Simulation summary

Crystal & Case & Theory & Remark & Peak electron-impact total ionization cross section (TICS) [Å²] & E(σ_max) for electron-impact ionization [eV] \\
\hline
gaseous TeMe & name: methyltellurium & binary-encounter-Bethe (BEB) theory on Hartree-Fock orbitals with an ωB97M-V threshold & not checked against measurements & 8.52 & 56 \\